Ca2Mg2Cu3 in C2/m, #12; DFT (r2SCAN); unscreened plasma energy of free electrons: 4.46 eV; least unscreened plasma energy over polarisations: 3.60 eV; lowest plasmon: 10.29 eV; plasmonic quality −ε1/ε2 at 633 nm: 1.6; sunlight absorbed by an opaque piece: 23 %; daylight through a 10 nm film: 47 %